First-principles data

thortveitite-type In2Ge2O7 in C2/m
functional: DFT-r2SCAN
mean electronic relative permittivity: 3.583
long-wavelength refractive index (mean over directions): 1.893

HgTl2Cl2 in I4/mmm
functional: DFT-PBEsol
mean electronic relative permittivity: 4.649
long-wavelength refractive index (mean over directions): 2.156

Li2YSbTeSe3 in Pm
functional: DFT-r2SCAN
mean electronic relative permittivity: 8.823
long-wavelength refractive index (mean over directions): 2.970

Ag₂B₂Se₃S in P1
functional: DFT-PBEsol
mean electronic relative permittivity: 7.673
long-wavelength refractive index (mean over directions): 2.770

Rb2Li2MgZnSe4 in C222
functional: r²SCAN+D3(BJ)-ATM
mean electronic relative permittivity: 4.233
long-wavelength refractive index (mean over directions): 2.057

delafossite copper gallium oxide in R-3m, at p = 5 GPa
functional: PBEsol+U
mean electronic relative permittivity: 5.202
long-wavelength refractive index (mean over directions): 2.281
birefringence (extraordinary less ordinary index): -0.166

MgCu₂SiSe₄ in Pmn2₁
functional: r²SCAN+D3(BJ)
mean electronic relative permittivity: 7.040
long-wavelength refractive index (mean over directions): 2.653

NaBa₄CuC₂O₁₀ in I-42m, at p = 12 GPa
functional: DFT-PBEsol
mean electronic relative permittivity: 4.014
long-wavelength refractive index (mean over directions): 2.003
birefringence (extraordinary less ordinary index): -0.057

In₂AlGa₃As₆ in P1
functional: DFT-r2SCAN
remark: doubtful
mean electronic relative permittivity: 11.32
long-wavelength refractive index (mean over directions): 3.364

CsRb₃Pd₂Te₄ in C2
functional: DFT-r2SCAN
remark: doubtful
mean electronic relative permittivity: 6.569
long-wavelength refractive index (mean over directions): 2.563

RbKCl₂F₂ in Cmcm
functional: DFT-r2SCAN
mean electronic relative permittivity: 2.508
long-wavelength refractive index (mean over directions): 1.584

AlVO4 in Cmcm
functional: DFT-r2SCAN
mean electronic relative permittivity: 3.853
long-wavelength refractive index (mean over directions): 1.963

Ba₂V₂O₇ (barium pyrovanadate) in C2/m
functional: DFT-PBEsol
mean electronic relative permittivity: 3.571
long-wavelength refractive index (mean over directions): 1.890

KSeO₄ in P-1
functional: DFT-PBEsol
mean electronic relative permittivity: 2.499
long-wavelength refractive index (mean over directions): 1.581

Pb₂ZnSeTe₂ in I-4m2
functional: DFT-PBEsol
remark: doubtful
mean electronic relative permittivity: 10.21
long-wavelength refractive index (mean over directions): 3.195

CaY₂TiO₆ in R3, constrained to the CaIn₂TiO₆ lattice
functional: r²SCAN+D3(BJ)-ATM
mean electronic relative permittivity: 4.240
long-wavelength refractive index (mean over directions): 2.059
birefringence (extraordinary less ordinary index): -0.048

Mg2In2Br5Cl in I4/mmm
functional: GAM
mean electronic relative permittivity: 4.074
long-wavelength refractive index (mean over directions): 2.018
birefringence (extraordinary less ordinary index): 0.011

CaSnO3 in C2/m
functional: AK13
mean electronic relative permittivity: 3.340
long-wavelength refractive index (mean over directions): 1.828

lithium niobate-type magnesium titanate
functional: r²SCAN+D3(BJ)-ATM
mean electronic relative permittivity: 4.693
long-wavelength refractive index (mean over directions): 2.166
birefringence (extraordinary less ordinary index): -0.113
experimental value: MgTiO3 (geikielite (hexagonal), R-3): refractive index = 2.19 (mean index)

Li2AgAuSnS4 in I222
functional: DFT-PBEsol
remark: doubtful
mean electronic relative permittivity: 7.416
long-wavelength refractive index (mean over directions): 2.723

SrAg₂Te₂ in P-3m1
functional: DFT (LDA)
remark: doubtful
mean electronic relative permittivity: 10.19
long-wavelength refractive index (mean over directions): 3.193

CsPbBr3 in I4/mcm, +1.6% biaxial strain in the (110) plane, other dimensions held
functional: DFT-PBEsol
mean electronic relative permittivity: 4.524
long-wavelength refractive index (mean over directions): 2.127

Li₂PdH₄ in I4/mmm
functional: EV93
mean electronic relative permittivity: 4.315
long-wavelength refractive index (mean over directions): 2.077

InGaSTe₂ in Cc, biaxial ε∥ = -1%, (001) plane
functional: DFT-PBEsol
remark: doubtful
mean electronic relative permittivity: 9.152
long-wavelength refractive index (mean over directions): 3.025